Simulation summary

[r2SCAN+rVV10] umangite (Cu₃Se₂): least plasma energy over polarisations = 2.16 eV, ratio of the second-greatest to the greatest of the three principal plasma energies = 1
[r2SCAN+rVV10] ZrSBr [Pmmn]: least plasma energy over polarisations = 0.59 eV, share of sunlight that a flat surface absorbs = 58 %, plasmonic quality −ε1/ε2 at 633 nm = 0.00, reflectance at 633 nm = 40 %
[r2SCAN meta-GGA] Ca₃F₆Li [R-3m, #166]: least plasma energy over polarisations = 0.02 eV, share of sunlight that a flat surface absorbs = 74 %
[r2SCAN+rVV10] F₆Hg₃Sb [P-3m1, #164]: least plasma energy over polarisations = 0.18 eV, share of sunlight that a flat surface absorbs = 61 %, plasmonic quality −ε1/ε2 at 633 nm = 0.00, reflectance at 633 nm = 31 %
[r2SCAN+rVV10] Ca₄Hf₅N₈ [P-3m1, #164]: least plasma energy over polarisations = 1.25 eV, share of sunlight that a flat surface absorbs = 51 %, plasmonic quality −ε1/ε2 at 633 nm = 0.33, reflectance at 633 nm = 34 %, transmittance of daylight through a film 10 nm thick = 82 %, contrast of the reflectance between polarisations at 633 nm = 5 points
[r2SCAN+rVV10] Ag₃BH₄K₂ [R3, #146]: least plasma energy over polarisations = 0.47 eV, share of sunlight that a flat surface absorbs = 37 %, plasmonic quality −ε1/ε2 at 633 nm = 4.33, reflectance at 633 nm = 68 %, transmittance of daylight through a film 10 nm thick = 90 %, contrast of the reflectance between polarisations at 633 nm = 77 points
[DFT (PBEsol)] Lu₄S₅ [I4/m, #87], wavelength: 633, thickness: 200: least plasma energy over polarisations = 4.03 eV, ratio of the second-greatest to the greatest of the three principal plasma energies = 0.77, width of the clear window above the lowest plasmon = 0.63 eV, reflectance at 633 nm = 11 %, plasmonic quality −ε1/ε2 at 633 nm = 0.00, lightness L* = 38
[DFT (PBEsol)] MoNiP₈ [P-31c, #163], wavelength: 633, thickness: 10: least plasma energy over polarisations = 1.55 eV, ratio of the second-greatest to the greatest of the three principal plasma energies = 0.91, reflectance at 633 nm = 53 %, plasmonic quality −ε1/ε2 at 633 nm = 0.00, lightness L* = 77, redness a* = 1
[DFT (PBEsol)] PbPd [Pm-3m, #221], wavelength: 633, thickness: 10: least plasma energy over polarisations = 7.22 eV, ratio of the second-greatest to the greatest of the three principal plasma energies = 1, reflectance at 633 nm = 70 %, plasmonic quality −ε1/ε2 at 633 nm = 0.96, lightness L* = 83, redness a* = 3
[r2SCAN meta-GGA] DyS2 [P4/nmm]: least plasma energy over polarisations = 0.18 eV, share of sunlight that a flat surface absorbs = 45 %, transmittance of daylight through a film 200 nm thick = 9 %, ratio of the second-greatest to the greatest of the three principal plasma energies = 1
[r2SCAN+rVV10] Li2MgBi [Fm-3m]: least plasma energy over polarisations = 6.02 eV, share of sunlight that a flat surface absorbs = 44 %, plasmonic quality −ε1/ε2 at 800 nm = 0.00, ratio of the second-greatest to the greatest of the three principal plasma energies = 1
[DFT (PBE)] Zr2InC MAX phase [P63/mmc], wavelength: 633, thickness: 10: least plasma energy over polarisations = 1.78 eV, reflectance at 633 nm = 53 %, plasmonic quality −ε1/ε2 at 633 nm = 0.00, lightness L* = 77, redness a* = -1, yellowness b* = 6
[r2SCAN meta-GGA] GePd₃ [Pbam, #55], wavelength: 800, thickness: 10: least plasma energy over polarisations = 2.60 eV, ratio of the second-greatest to the greatest of the three principal plasma energies = 0.89, lightness L* = 80, redness a* = 1, yellowness b* = 5, chroma C* = 5
[DFT (PBEsol)] Al₂CaZn₂ [I4/mmm, #139], wavelength: 633, thickness: 10: least plasma energy over polarisations = 6.01 eV, reflectance at 633 nm = 59 %, plasmonic quality −ε1/ε2 at 633 nm = 0.03, lightness L* = 83, redness a* = -5, yellowness b* = 4
[DFT (PBEsol)] AlNb₂Re [Fm-3m, #225], wavelength: 633, thickness: 10: least plasma energy over polarisations = 4.65 eV, reflectance at 633 nm = 52 %, plasmonic quality −ε1/ε2 at 633 nm = 0.00, lightness L* = 76, redness a* = 3, yellowness b* = -7
[DFT (PBEsol)] AuPtSc₂ [P4/mmm, #123], wavelength: 633, thickness: 10: least plasma energy over polarisations = 6.26 eV, ratio of the second-greatest to the greatest of the three principal plasma energies = 1, reflectance at 633 nm = 55 %, plasmonic quality −ε1/ε2 at 633 nm = 0.76, lightness L* = 68, redness a* = 12
[DFT (PBEsol)] ReTcTi [Cmcm, #63], wavelength: 633, thickness: 10: least plasma energy over polarisations = 5.02 eV, ratio of the second-greatest to the greatest of the three principal plasma energies = 0.98, reflectance at 633 nm = 58 %, plasmonic quality −ε1/ε2 at 633 nm = 0.00, lightness L* = 82, redness a* = -1
[DFT (PBEsol)] SrTl3 [Pm-3m], wavelength: 532, thickness: 10: least plasma energy over polarisations = 7.21 eV, ratio of the second-greatest to the greatest of the three principal plasma energies = 1, reflectance at 532 nm = 82 %, plasmonic quality −ε1/ε2 at 532 nm = 2.45, lightness L* = 93, redness a* = -1
[DFT (PBEsol)] LiCaCd [Pnma], wavelength: 350, thickness: 10: least plasma energy over polarisations = 3.62 eV, ratio of the second-greatest to the greatest of the three principal plasma energies = 0.90, reflectance at 350 nm = 28 %, plasmonic quality −ε1/ε2 at 350 nm = 0.14, lightness L* = 92, redness a* = -1
[DFT (PBEsol)] ZrBeP [P4/nmm], wavelength: 633, thickness: 10: least plasma energy over polarisations = 4.83 eV, reflectance at 633 nm = 57 %, plasmonic quality −ε1/ε2 at 633 nm = 0.00, lightness L* = 81, redness a* = -1, yellowness b* = 2
[DFT (PBE)] Hg₂InLi₂ [I4mm, #107], wavelength: 250, thickness: 10: least plasma energy over polarisations = 6.44 eV, reflectance at 250 nm = 68 %, plasmonic quality −ε1/ε2 at 250 nm = 1.93, lightness L* = 87, redness a* = 1, yellowness b* = -4
[r2SCAN+rVV10] CaBiI [P4/nmm]: least plasma energy over polarisations = 0.46 eV, share of sunlight that a flat surface absorbs = 43 %, plasmonic quality −ε1/ε2 at 633 nm = 0.21, reflectance at 633 nm = 65 %
[r2SCAN meta-GGA] AgCd2NbF6 [P-31m]: least plasma energy over polarisations = 0.11 eV, share of sunlight that a flat surface absorbs = 38 %, plasmonic quality −ε1/ε2 at 633 nm = 2.68, reflectance at 633 nm = 63 %, transmittance of daylight through a film 10 nm thick = 90 %
[r2SCAN meta-GGA] B₃CMg₂ [Pmm2, #25]: least plasma energy over polarisations = 5.78 eV, share of sunlight that a flat surface absorbs = 37 %, plasmonic quality −ε1/ε2 at 633 nm = 0.62, reflectance at 633 nm = 53 %, transmittance of daylight through a film 10 nm thick = 62 %, contrast of the reflectance between polarisations at 633 nm = 47 points